Computed values

r²SCAN run on stannite-type Cu2HgSnSe4 finished: a-axis CTE at 300 K = 10.8 ppm/K, axial thermal expansivity (1/b)(db/dT) at 300 K = 10.8 ppm/K, c-axis CTE at 300 K = 7.4 ppm/K